DFT results

| compound | symmetry | case | functional | remark | result |
|---|---|---|---|---|---|
| alpha-quartz SiO2 | P3221 | Tc on Si's site, charge +2, spin 1/2, about C2 symmetry, nucleus: Tc with 4 O at 1.74 to 1.75 Å, part of the defect and with the most spin | r²SCAN on HSE06 geometries | not checked against measurements; the sign means little, as η is near 1 | quadrupole coupling eQVzz/h of ⁹⁹Tc 13.5 MHz |
| InGaZnO₄ | P2/m | substitutional technetium on the gallium site, Ga and Zn ordered in rows, charge +3, spin 1/2, about Cs symmetry, nucleus: Tc with 5 O at 1.76 to 2.11 Å, part of the defect and with the most spin | hybrid DFT (HSE06) | not checked against measurements | quadrupole coupling eQVzz/h of ⁹⁹Tc 37.4 MHz; η 0.61 |